Within rev-vdW-DF2, the band of the Hf-O stretch of OH bonded to Hf (one mode per cell) at the reacting site after the step Hf-O-H* + AlMe3 → Hf-O-AlMe2* + CH4 (earlier: HfCl4 binds at O-H and loses Cl as HCl, then H2O replaces the grafted group's Cl with OH, releasing HCl (three times)) on (101) surface of α-cristobalite SiO2 with 4.9 Q³ silanols/nm² (simulation cell of 1.6 nm²) (remark: not checked against measurements; the product may have lower forms; less sure, as it couples to atoms that were held) is found to have an out-of-plane IR intensity per cell of 1.6 km/mol.
Within r2SCAN+rVV10, the band of the umbrella of CH3 bonded to O (mixed with the antisymmetric deformation of CH3 bonded to C; antisymmetric deformation of CH3 bonded to O; one mode per cell) at the reacting site after the step Si-H* + Hf(MeCp)2Me(OMe) → Si-Hf(MeCp)2(OMe)* + CH4 on Si(100)-(2×1), with one H on each dimer atom (1.2 nm² cell) (remark: not checked against measurements; the product may have lower forms) is found to have an out-of-plane IR intensity per cell of 0.6 km/mol.
Within rev-vdW-DF2, the band of the Si-N stretch of N bonded to two C and Si (mixed with the symmetric N-C stretch of CH3 bonded to N; one mode per cell) at the reacting site after the step SiMe3(NMe2) → SiMe3* + NMe2* on bare (0001)-oriented β-Si3N4 surface (simulation cell of 1.5 nm²) (remark: not checked against measurements; the product may have lower forms) is found to have an out-of-plane IR intensity per cell of 3.2 km/mol.